First-principles data

formula & space group & method & elastic constant C$_{44}$ [GPa] & highest zone-center phonon frequency of the computed cell [cm⁻¹] & Poisson's ratio (Voigt–Reuss–Hill average) & polycrystalline longitudinal sound velocity [km/s] & S-wave velocity of the polycrystalline material [km/s] & Debye temperature derived from elastic moduli [K] \\
\hline
MgAg$_{2}$I$_{4}$ & I-42m & PET-MAD-S 1.6 (machine-learned potential) & 8.81 & 256.0 & 0.324 & 2.079 & 1.060 & 105.2 \\